CaCs2Te2 in No. 72 by r2SCAN+rVV10 shifted to the HSE06 gap → energy at which direct absorption first reaches 1 per micrometre 3.42 eV, computed absorption edge offset above Eg 0.36 eV, energy at which direct absorption first reaches 10 per micrometre 3.93 eV, absorption coefficient at 589 nm from direct transitions 0.00 per μm, ideal solar conversion efficiency of a 0.5 micron thick PV cell without phonon-assisted absorption 1.4 %
ScPuCl6 in C2/m by r2SCAN+rVV10 shifted to the HSE06 gap → energy at which direct absorption first reaches 1 per micrometre 3.83 eV, computed absorption edge offset above Eg 0.28 eV, energy at which direct absorption first reaches 10 per micrometre 5.36 eV, absorption coefficient at 589 nm from direct transitions 0.00 per μm, ideal solar conversion efficiency of a 0.5 micron thick PV cell without phonon-assisted absorption 0.3 %
TlInCr2O8 in P-3m1 by r2SCAN shifted to the HSE06 gap → energy at which direct absorption first reaches 1 per micrometre 4.11 eV, computed absorption edge offset above Eg 0.09 eV, energy at which direct absorption first reaches 10 per micrometre 4.17 eV, absorption coefficient at 589 nm from direct transitions 0.00 per μm, ideal solar conversion efficiency of a 0.5 micron thick PV cell without phonon-assisted absorption 0.0 %
NpZnYO6 in No. 163 by r2SCAN shifted to the HSE06 gap → energy at which direct absorption first reaches 1 per micrometre 2.90 eV, computed absorption edge offset above Eg 0.05 eV, energy at which direct absorption first reaches 10 per micrometre 3.81 eV, absorption coefficient at 589 nm from direct transitions 0.00 per μm, ideal solar conversion efficiency of a 0.5 micron thick PV cell without phonon-assisted absorption 4.8 %
ordered SrI1.5Br0.5 in No. 12 by r2SCAN+rVV10 shifted to the HSE06 gap → energy at which direct absorption first reaches 1 per micrometre 4.97 eV, computed absorption edge offset above Eg 0.13 eV, energy at which direct absorption first reaches 10 per micrometre 5.44 eV, absorption coefficient at 589 nm from direct transitions 0.00 per μm, ideal solar conversion efficiency of a 0.5 micron thick PV cell without phonon-assisted absorption 0.0 %
ScCsS2 in No. 166 by r2SCAN+rVV10 shifted to the HSE06 gap → energy at which direct absorption first reaches 1 per micrometre 3.45 eV, computed absorption edge offset above Eg 0.87 eV, energy at which direct absorption first reaches 10 per micrometre 3.62 eV, absorption coefficient at 589 nm from direct transitions 0.00 per μm, ideal solar conversion efficiency of a 0.5 micron thick PV cell without phonon-assisted absorption 1.0 %
Cs5H4Br in C2/m by r2SCAN+rVV10 shifted to the HSE06 gap → energy at which direct absorption first reaches 1 per micrometre 3.87 eV, computed absorption edge offset above Eg 0.01 eV, energy at which direct absorption first reaches 10 per micrometre 3.99 eV, absorption coefficient at 589 nm from direct transitions 0.00 per μm, ideal solar conversion efficiency of a 0.5 micron thick PV cell without phonon-assisted absorption 0.1 %
LaC2AtO6 in No. 15 by r2SCAN shifted to the HSE06 gap + SOC → energy at which direct absorption first reaches 1 per micrometre 3.46 eV, computed absorption edge offset above Eg 0.04 eV, energy at which direct absorption first reaches 10 per micrometre 5.17 eV, absorption coefficient at 589 nm from direct transitions 0.00 per μm, ideal solar conversion efficiency of a 0.5 micron thick PV cell without phonon-assisted absorption 1.4 %
VCeO4F in No. 12 by r2SCAN shifted to the HSE06 gap → energy at which direct absorption first reaches 1 per micrometre 3.15 eV, computed absorption edge offset above Eg 0.18 eV, energy at which direct absorption first reaches 10 per micrometre 3.25 eV, absorption coefficient at 589 nm from direct transitions 0.00 per μm, ideal solar conversion efficiency of a 0.5 micron thick PV cell without phonon-assisted absorption 3.0 %
ordered Cs0.5Rb0.375Na0.125Br in No. 166 by r2SCAN+rVV10 shifted to the HSE06 gap → energy at which direct absorption first reaches 1 per micrometre 5.39 eV, computed absorption edge offset above Eg 0.03 eV, energy at which direct absorption first reaches 10 per micrometre 6.19 eV, absorption coefficient at 589 nm from direct transitions 0.00 per μm, ideal solar conversion efficiency of a 0.5 micron thick PV cell without phonon-assisted absorption 0.0 %
NbAlBa4O8 in No. 14 by r2SCAN shifted to the HSE06 gap → energy at which direct absorption first reaches 1 per micrometre 4.81 eV, computed absorption edge offset above Eg 0.31 eV, energy at which direct absorption first reaches 10 per micrometre 5.16 eV, absorption coefficient at 589 nm from direct transitions 0.00 per μm, ideal solar conversion efficiency of a 0.5 micron thick PV cell without phonon-assisted absorption 0.0 %
FeZnMg14O16 in No. 47 by r2SCAN+U shifted to the HSE06 gap → energy at which direct absorption first reaches 1 per micrometre 4.94 eV, computed absorption edge offset above Eg 1.39 eV, energy at which direct absorption first reaches 10 per micrometre 5.65 eV, absorption coefficient at 589 nm from direct transitions 0.00 per μm, ideal solar conversion efficiency of a 0.5 micron thick PV cell without phonon-assisted absorption 0.0 %
C13H14OS in No. 2 by r2SCAN+rVV10 shifted to the HSE06 gap → energy at which direct absorption first reaches 1 per micrometre 2.97 eV, computed absorption edge offset above Eg 0.09 eV, energy at which direct absorption first reaches 10 per micrometre 3.01 eV, absorption coefficient at 589 nm from direct transitions 0.00 per μm, ideal solar conversion efficiency of a 0.5 micron thick PV cell without phonon-assisted absorption 4.5 %
K2Li3FeO4 in P21/c by r2SCAN+U shifted to the HSE06 gap → energy at which direct absorption first reaches 1 per micrometre 4.73 eV, computed absorption edge offset above Eg 0.13 eV, energy at which direct absorption first reaches 10 per micrometre 5.35 eV, absorption coefficient at 589 nm from direct transitions 0.00 per μm, ideal solar conversion efficiency of a 0.5 micron thick PV cell without phonon-assisted absorption 0.0 %
CuCs2Br3 in No. 15 by r2SCAN+rVV10 shifted to the HSE06 gap → energy at which direct absorption first reaches 1 per micrometre 4.08 eV, computed absorption edge offset above Eg 0.08 eV, energy at which direct absorption first reaches 10 per micrometre 5.42 eV, absorption coefficient at 589 nm from direct transitions 0.00 per μm, ideal solar conversion efficiency of a 0.5 micron thick PV cell without phonon-assisted absorption 0.0 %
URb2Cl5 in No. 62 by r2SCAN+U shifted to the HSE06 gap → energy at which direct absorption first reaches 1 per micrometre 3.29 eV, computed absorption edge offset above Eg 0.00 eV, energy at which direct absorption first reaches 10 per micrometre 3.87 eV, absorption coefficient at 589 nm from direct transitions 0.00 per μm, ideal solar conversion efficiency of a 0.5 micron thick PV cell without phonon-assisted absorption 2.2 %